According to DFT (r2SCAN), V₂MgO₆ (C2/c, monoclinic) has a hole effective mass mh* at 2° from the (100) normal of 1.9 mₑ, a mh* (∥ b) of 2.2 mₑ and an effective mass of holes at 2° to the c-axis of 21 mₑ.